{"compound": "VSi2/Si(100) stack, with Zn segregation", "method": "r2SCAN with HSE06 band edges", "remark": "this method failed its lab check", "electron barrier [eV]": 0.65, "hole barrier [eV]": 0.47}
{"compound": "Pd on diamond(001)", "method": "r2SCAN with HSE06 band edges", "remark": "this method failed its lab check", "electron barrier [eV]": 4.17, "hole barrier [eV]": 1.12, "experimental value": "Pd on C (diamond): Schottky barrier for holes = -0.27 eV (hydrogen-terminated surface)"}
{"compound": "W(111)/ZrS2 monolayer junction", "method": "r2SCAN+rVV10 with HSE06 band edges", "remark": "the sheet didn't stay whole; this method failed a lab check: a barrier's change between two contacts, against spectra", "electron barrier [eV]": 0.551, "hole barrier [eV]": 1.435}
{"compound": "a-Ba0.9La0.1O1.05/GaN interface", "method": "r2SCAN with hybrid band edges", "remark": "a learned potential made the glass; this method failed a lab check: barrier for electrons", "electron barrier [eV]": 0.854}